Computed values

r²SCAN gives BeLiSb [P4/nmm] a shear modulus μ of 22 GPa and an E of 56 GPa.

r2SCAN+D4 predicts that Se$_5$Sr$_3$V [Pnma] has a shear modulus μ of 17 GPa and an E of 45 GPa.

r2SCAN+rVV10 predicts that As$_3$Br$_2$ClZn$_6$ [Pbam] has a shear modulus μ of 19 GPa and an E of 48 GPa.

r2SCAN+rVV10 predicts that Cu$_3$Li$_3$MgTe$_4$ [R3m] has a shear modulus μ of 31 GPa and an E of 78 GPa.

r²SCAN predicts that RhSe$_3$Y$_4$ [I4/mmm] has a shear modulus μ of 33 GPa and an E of 84 GPa.

r²SCAN predicts that B$_{20}$Si$_3$Ti$_{13}$ [P$\bar{6}$m2] has a shear modulus μ of 211 GPa and an E of 482 GPa.

r²SCAN gives PdTe$_{15}$Zn$_{15}$ [Pmm2] a shear modulus μ of 24 GPa and an E of 62 GPa.

r²SCAN predicts that AsPt$_8$Te$_7$ [R3m] has a shear modulus μ of 23 GPa and an E of 59 GPa.

r²SCAN predicts that CSb$_3$Sr$_2$Th$_3$ [P6$_3$/mcm] has a shear modulus μ of 33 GPa and an E of 84 GPa.

r²SCAN predicts that B$_5$Ga$_{18}$GdN$_{24}$ [P1] has a shear modulus μ of 101 GPa and an E of 258 GPa.

r²SCAN gives Ta$_2$Te$_3$ [R$\bar{3}$m] a shear modulus μ of 19 GPa and an E of 47 GPa.

r²SCAN predicts that Cl$_{13}$KPb$_3$Sr$_3$ [R3] has a shear modulus μ of 9 GPa and an E of 25 GPa.

r2SCAN+rVV10 predicts that CrGeO$_5$ [Pc] has a shear modulus μ of 37 GPa and an E of 97 GPa.

r²SCAN predicts that O$_{10}$ScSr$_2$TlV$_2$ [P$\bar{1}$] has a shear modulus μ of 38 GPa and an E of 99 GPa.

r²SCAN gives AgAl$_8$O$_{48}$Y$_{23}$ [Pm] a shear modulus μ of 66 GPa and an E of 171 GPa.

r2SCAN+rVV10 predicts that SeSiZr [I4/mmm] has a shear modulus μ of 71 GPa and an E of 174 GPa.

r²SCAN gives SrAgTe2 [P4/nmm] a shear modulus μ of 12 GPa and an E of 33 GPa.

GGA-PBEsol predicts that GeIn$_2$Te [P$\bar{4}$m2] has a shear modulus μ of 20 GPa and an E of 51 GPa.

r²SCAN predicts that OTa [C2/m] has a shear modulus μ of 126 GPa and an E of 320 GPa.

r²SCAN predicts that AlFeNbRu [F$\bar{4}$3m] has a shear modulus μ of 135 GPa and an E of 341 GPa.

r2SCAN+rVV10 predicts that CoAlTe3 [R3m] has a shear modulus μ of 24 GPa and an E of 60 GPa.

r2SCAN+rVV10 predicts that BaBi$_2$OSr$_3$ [I4mm] has a shear modulus μ of 25 GPa and an E of 63 GPa.

r2SCAN+rVV10 predicts that N$_2$SrTa [P2$_1$/m] has a shear modulus μ of 56 GPa and an E of 146 GPa.

r2SCAN+U+rVV10 predicts that Fe$_9$O$_{10}$ [P$\bar{1}$] has a shear modulus μ of 52 GPa and an E of 140 GPa.